When Ra2Ba2Pd11Cd2 (R-3m, No. 166) is calculated with r2SCAN, the D_calc is 9.29 g/cm³, the cohesive energy is 3.66 eV/atom and the DOS at the Fermi level is 0.355 per eV per atom. We ran r2SCAN on CsAcMo2O8 (I-4, No. 82) and found that its D_calc is 5.53 g/cm³, its energy relative to competing phases is 41 meV atom⁻¹ and its cohesive energy is 5.77 eV/atom. We ran r2SCAN on Y3BiO4Br4 (Pmm2) and found that its D_calc is 5.59 g/cm³, its energy relative to competing phases is -5 meV atom⁻¹ and its cohesive energy is 5.34 eV/atom. We ran r2SCAN+rVV10 on perovskite CaHfS3 and found that its D_calc is 4.84 g/cm³, its energy relative to competing phases is 19 meV atom⁻¹ and its cohesive energy is 5.69 eV/atom. We ran r2SCAN+rVV10 on Hf2AsTe2 (R3m) and found that its D_calc is 8.65 g/cm³, its energy relative to competing phases is 34 meV atom⁻¹, its cohesive energy is 5.32 eV/atom and its DOS at the Fermi level is 0.37 per eV per atom. We ran PBE on Cs3Cu4Se4 (P2/m, No. 10) and found that its D_calc is 5.11 g/cm³, its energy relative to competing phases is 4 meV atom⁻¹, its cohesive energy is 3.05 eV/atom and its DOS at the Fermi level is 0.35 per eV per atom. We ran r2SCAN on Na2Ba3Sc2O5Se2 (I4/mmm) and found that its D_calc is 4.89 g/cm³, its energy relative to competing phases is 34 meV atom⁻¹ and its cohesive energy is 5.36 eV/atom. When AcOsSi (P4/nmm) is calculated with r2SCAN, the D_calc is 10.36 g/cm³, the cohesive energy is 6.05 eV/atom and the DOS at the Fermi level is 0.641 per eV per atom. We ran r2SCAN on Y2Al5C5 (R3m, No. 160) and found that its D_calc is 4.04 g/cm³, its energy relative to competing phases is 92 meV atom⁻¹, its cohesive energy is 5.71 eV/atom and its DOS at the Fermi level is 0.22 per eV per atom. When Zr2Cu (I4/mmm, No. 139) is calculated with r2SCAN, the D_calc is 7.05 g/cm³, the energy relative to competing phases is -25 meV atom⁻¹, the cohesive energy is 5.22 eV/atom and the DOS at the Fermi level is 0.53 per eV per atom. When AcGaO3 (R-3c, No. 167) is calculated with r2SCAN, the D_calc is 9.30 g/cm³, the energy relative to competing phases is -46 meV atom⁻¹ and the cohesive energy is 5.94 eV/atom. When Pu2Ni2Sn (P4/mbm, No. 127) is calculated with r2SCAN, the D_calc is 12.13 g/cm³, the energy relative to competing phases is 33 meV atom⁻¹, the cohesive energy is 4.21 eV/atom and the DOS at the Fermi level is 1.31 per eV per atom. We ran r2SCAN on B2 LaS and found that its D_calc is 6.13 g/cm³, its energy relative to competing phases is 311 meV atom⁻¹, its cohesive energy is 5.57 eV/atom and its DOS at the Fermi level is 0.44 per eV per atom. Experimentally, LaS (Fm-3m) has a density of 5660 kg/m³, or 5.66 g/cm³ and a cohesive energy of 281 kcal/mol (298 K). We ran r2SCAN on K2TiF6 (P-3m1, No. 164) and found that its D_calc is 3.08 g/cm³, its energy relative to competing phases is -58 meV atom⁻¹ and its cohesive energy is 4.83 eV/atom. Experiment gives it a density of 3.012 g/cm³ (relative density). When KCuSc2Te4 (P2/m, No. 10) is calculated with r2SCAN+rVV10, the D_calc is 5.05 g/cm³, the energy relative to competing phases is 7 meV atom⁻¹ and the cohesive energy is 4.14 eV/atom. We ran r2SCAN on CaCu2 (Imma, No. 74) and found that its D_calc is 5.10 g/cm³, its energy relative to competing phases is 19 meV atom⁻¹, its cohesive energy is 3.38 eV/atom and its DOS at the Fermi level is 0.37 per eV per atom. We ran r2SCAN on Sr4CdRe2O12 (P-1, No. 2) and found that its D_calc is 6.29 g/cm³ and its cohesive energy is 5.45 eV/atom. We ran PBE on KZrRh5As2 (P4/mmm) and found that its D_calc is 7.76 g/cm³, its cohesive energy is 5.25 eV/atom and its DOS at the Fermi level is 0.60 per eV per atom. When EuCu5 (P6/mmm, No. 191) is calculated with r2SCAN, the D_calc is 8.58 g/cm³, the energy relative to competing phases is -40 meV atom⁻¹, the cohesive energy is 3.72 eV/atom and the DOS at the Fermi level is 0.55 per eV per atom. When Li3Ba3Cu2P2 (R3m, No. 160) is calculated with r2SCAN, the D_calc is 4.15 g/cm³, the energy relative to competing phases is 48 meV atom⁻¹, the cohesive energy is 3.17 eV/atom and the DOS at the Fermi level is 0.20 per eV per atom. We ran r2SCAN on Li3SbO3 (R-3, No. 148) and found that its D_calc is 3.19 g/cm³, its energy relative to competing phases is 162 meV atom⁻¹ and its cohesive energy is 4.02 eV/atom. When CaLuPt2 (Pm-3m, No. 221) is calculated with r2SCAN, the D_calc is 12.37 g/cm³, the energy relative to competing phases is 7 meV atom⁻¹, the cohesive energy is 5.61 eV/atom and the DOS at the Fermi level is 0.42 per eV per atom. We ran r2SCAN on KBaCa2Sb2F (Cmcm) and found that its D_calc is 3.97 g/cm³, its energy relative to competing phases is 9 meV atom⁻¹ and its cohesive energy is 3.66 eV/atom. When CsMnO4 (F-43m, No. 216) is calculated with r2SCAN+U, the D_calc is 3.37 g/cm³ and the energy relative to competing phases is 94 meV atom⁻¹. Experiment gives CsMnO4 (orthorhombic, Pnma) a density of 3.597 g/cm³.